Simulation summary

oxygen on a monolayer of Rh on Ir on Rh(111) at -2.5% strain by PET-MAD (a learned potential) -> adsorption energy ΔE_O at θ = 1/4 ML -2.72 eV, differential O adsorption energy from 1/4 to 1/2 ML -2.33 eV, adsorption energy of oxygen on increasing the coverage from 1/2 to 1 ML -0.96 eV, ν_⊥(O) at 1/4 ML 522 cm-1
a-Ni0.50Si0.50/Si interface model 3 with Se_Si in plane 1 (site 1, 4 Si in the first shell) by r²SCAN -> V_doped − V_undoped 5.57 Å^3, energy left over after taking out the dopant atom 0.0015 eV, absolute residual volume change after dopant removal 0.41 Å^3
N diffusion via the O–Si⁴⁺–O path around site 19 (∠Si–O–Si = 139° and 147°) in Si(110)/SiO2 interface model A at a strain of -1.2% by r2SCAN (VASP, on a learned potential's structure) -> net energy change on hopping -0.195 eV, E_mig 1.78 eV
O/Zr(0001) (10 L O2 at 450 K) by the mean of r2SCAN and BEEF-vdW -> E_ads of the last O atoms -5.84 eV, average O adsorption energy -5.95 eV
As migration along the Si⁰–Si²⁺–O path at the Si(001)/SiO2 interface under -7.5% strain (model A, entry 32, Si–Si distance 2.36 Å, Si–O–Si angle 142°) by PET-MAD (a learned potential) -> defect formation energy E_form, taking the atom in crystalline silicon as the reference 3.31 eV, net energy change on hopping 0.818 eV
Sb hopping along O-Ge(for Si⁴⁺)-O in amorphous SiO2, model C (around 60: Si-O-Si 131° and 129°) by PET-MAD (a learned potential) -> defect formation energy E_form, taking the atom in crystalline silicon as the reference 2.23 eV, net energy change on hopping -0.0681 eV
O/Y(0001) adsorption system by BEEF-vdW (Quantum ESPRESSO) -> adsorption energy ΔE_O at θ = 1/4 ML -6.09 eV, differential O adsorption energy from 1/4 to 1/2 ML -6.18 eV, Φ(1/4 ML) − Φ(clean) 0.18 eV, ν_⊥(O) at 1/4 ML 184 cm-1
a-Ti0.50Si0.50/Si interface model 1 with B_Si in plane 5 (site 4, 4 Si in the first shell) by a tunnelling model on r2SCAN (our DFT code, unrelaxed) -> base-10 logarithm of the contact resistivity in Ω·cm² -9.34
Cu Σ17(410) GB + 2 Cu vacancies (roomy site and tight site) by r²SCAN -> segregation energy per point defect -0.347 eV, grain-boundary energy γ_GB 1.99 J/m2, excess free volume 0.903 Å, grain boundary specific resistivity 0.2785 fΩ m²
interfacial Mg hop in Si(110)/SiO2 (model C, path Si¹⁺-O-Si⁴⁺, across #10, Si-O-Si = 135°) by PET-MAD (a learned potential) -> defect formation energy E_form, taking the atom in crystalline silicon as the reference -1.60 eV, E_mig 2.36 eV
Pd jump around site 30 in a-SiO2 model A (path S→Si⁴⁺→S, both S on O sites, Si-O-Si = 127°, 132°) by HSE06 (VASP, on relaxed structures, force limit: 0.02) -> net energy change on hopping -0.0264 eV, E_mig 0.331 eV
insertion of GeHCl into the ClH2Si–Cl bond by CCSD(T) at the basis limit -> prereactive complex binding energy 24.93 kJ/mol, insertion activation energy ΔE‡ 44.45 kJ/mol, reaction energy ΔE -83.50 kJ/mol
Ge diffusion via the O–Si⁴⁺–O path around site 21 (∠Si–O–Si = 141° and 117°) in Si(110)/SiO2 interface model A at a strain of -0.1% by PET-MAD (a learned potential) -> defect formation energy E_form, taking the atom in crystalline silicon as the reference 4.69 eV, E_mig 0.207 eV
Sb in a void of the film (site 1, with 2 Ti and 8 Si as neighbours) at a contact of amorphous Ti0.50Si0.50 on Si, sample 4 by a tunnelling model on r2SCAN (VASP, relaxed, spin orbit: False) -> base-10 logarithm of the contact resistivity in Ω·cm² -9.37
O hopping along Si⁰-Si²⁺-BH(for O) at a thick Si(001)/SiO2 interface, model F (entry 52: Si-Si 2.33 Å, Si-O-Si 155°) by PET-MAD (a learned potential) -> net energy change on hopping -0.820 eV, E_mig 1.48 eV
Ru Σ7(0001) twist GB with O_i at site 1 by r2SCAN (CP2K, on a learned potential's structure) -> grain boundary specific resistivity 0.6077 fΩ m²